Crystal & System & Theory & Remark & Result \\
\hline
Bi_Si substitutional impurity at the TiSi(111)∥Si(001) interface & at a coverage of 1.12 × 10¹⁴ atoms cm⁻² & DFT-HSE06 & the reference site may not be converged; a lone dopant may differ; an idealized interface; the same calculation in r2SCAN failed its lab check & energy of segregation to the interface from within TiSi -2.75 eV; transfer energy from bulk Si to bulk TiSi 1.44 eV \\
P_Ge substitutional impurity at the PtGe$_{2}$(100)∥Ge(001) interface & at a coverage of 1.55 × 10¹⁴ atoms cm⁻² & DFT-HSE06 & the contact is strongly strained; the reference site may not be converged; a lone dopant may differ; an idealized interface; the same calculation in r2SCAN failed its lab check & impurity energy at the interface relative to the Ge interior -1.17 eV; energy of segregation to the interface from within PtGe$_{2}$ -0.24 eV; transfer energy from bulk Ge to bulk PtGe$_{2}$ -0.94 eV \\
S-for-As substitution at the Ag/GaAs interface, Ag(110) on GaAs(110) & at a coverage of 2.2 × 10¹⁴ atoms cm⁻² & DFT-HSE06 & the reference site may not be converged; a lone dopant may differ; an idealized interface; the same calculation in r2SCAN failed its lab check on Si and Ge & energy of segregation to the interface from within GaAs -1.23 eV \\
copper interstitial at the interface between CoSi$_{2}$(001) and Si(001), sevenfold structure & at a coverage of 1.69 × 10¹⁴ atoms cm⁻² & DFT-HSE06 & another sort of site lies lower; the contact is strongly strained; a lone dopant may differ; an idealized interface; the same calculation in r2SCAN failed its lab check & impurity energy at the interface relative to the Si interior -2.02 eV; energy of segregation to the interface from within CoSi$_{2}$ -1.33 eV; transfer energy from bulk Si to bulk CoSi$_{2}$ -0.69 eV \\